Calculated properties

Crystal & System & Method & Remark & Average net Bader charge of surface H$_2$O not coordinated to any cation [e] \\
\hline
unsupported orthorhombic GeO$_2$(110) film (α-PbO$_2$ type, Pbcn, 4 cation layers) & indexed on a 4.3 × 5.3 × 4.8 Å cell, with 3 H2O taken up on each face per 33 Å² cell & r2SCAN+rVV10 & not checked against measurements & 0.02 \\